According to r2SCAN, tetragonal AuCuLaSn2 in P4/nmm, No. 129 (remark: doubtful) has a D(E) averaged from about 0.4 eV below to about 0.4 eV above EF of 0.338 states/eV per atom.
According to HSE06, Cu2CdGeSe2S2 in Fmm2 (1 + 1 superlattice) has an average distance d_avg from S to the 4 nearest atoms of 2.369 Å.
According to HSE06, HfZr2AlN in Cmcm has an enthalpy of formation of -1.1 eV per atom.
At the SCAN+rVV10 level, monoclinic ordered Ta2.5Nb2.5Ru in P2/c, No. 13 (superlattice period 2 + 2) shows a D(E) averaged from about 0.4 eV below to about 0.4 eV above EF of 0.711 states/eV per atom.
At the PBEsol level, Zr3Ti3CN2 in P31m (1 + 1 superlattice) shows a D(E) averaged from about 0.4 eV below to about 0.4 eV above EF of 0.847 states/eV per atom, a spin polarisation near the Fermi level of -0.98 %, a highest zone-center phonon frequency of the computed cell of 610.3 cm⁻¹ and a largest local magnetic moment (spin contribution) of 0.056 Bohr magnetons.
At the r2SCAN level, AlGaSe3 in Pmm2 (1 + 1 superlattice) shows an enthalpy of formation of -0.8 eV per atom.
At the WC level, Ca2Al2Ga2SnGe in Cmmm (1 + 1 superlattice) shows a D(E) averaged from about 0.4 eV below to about 0.4 eV above EF of 0.434 states/eV per atom.
According to HSE06, BeAlGaTe4 in P1 (2 + 2 superlattice) has an atomic volume of 29 A^3/atom.
At the r2SCAN level, orthorhombic S2Sc3Si in Immm, No. 71 shows a D(E) averaged from about 0.4 eV below to about 0.4 eV above EF of 0.309 states/eV per atom.
According to r2SCAN, tetragonal GaHf2 in I4/mcm, No. 140 has an enthalpy of formation of -0.5 eV per atom.
At the r2SCAN level, CoIrNiPtCu6 in P1 (2 + 2 superlattice) shows a D(E) averaged from about 0.4 eV below to about 0.4 eV above EF of 0.543 states/eV per atom, a spin polarisation near the Fermi level of -18.59 % and a largest local magnetic moment (spin contribution) of 1.886 Bohr magnetons.
According to HSE06, hexagonal CuSnU in P63/mmc, No. 194 has a net spin moment of 0.9 μ_B/atom.
According to r2SCAN, orthorhombic ordered Zn0.5Cd0.5As2 in F222, No. 22 (superlattice period 1 + 1) has an enthalpy of formation of -0.2 eV per atom.
According to r2SCAN, ScCoBC in Pmm2 (1 + 1 superlattice) has a compression modulus of 161 GPa.
According to LDA, rhombohedral V3WZr2 in R-3m, No. 166 has a D(E) averaged from about 0.4 eV below to about 0.4 eV above EF of 1.399 states/eV per atom.
According to mBEEF, Sr2MgZnP2F2 in P-4m2 (1 + 1 superlattice) has an electron effective mass m* of 0.44 m_e.